DFT results

Bi-doped tetragonal (P42/nmc) Hf0.5Zr0.5O2 with Bi on 18.8% of cation sites and compensating vacancies on 4.69% of O sites, no applied stress, one SQS realization with cell contents Hf13Zr13Bi6O61 by r²SCAN+rVV10 (remark: the tetragonal cell is distorted, and is tetragonal only on average) => Born effective charge Z* of Bi (average) 4.68 e, Born effective charge Z* of Hf (average) 5.33 e, Born effective charge Z* of Zr (average) 5.45 e, Born effective charge Z* of O (average) -2.76 e
Bi-doped monoclinic HfO2 (P21/c) with Bi on 6.25% of cation sites and charge-compensating vacancies on 1.56% of O sites, no applied stress, one SQS realization with cell contents Hf30Bi2O63 by r²SCAN+rVV10 => Born effective charge Z* of Bi (average) 4.52 e, Born effective charge Z* of Hf (average) 5.15 e, Born effective charge Z* of O (average) -2.59 e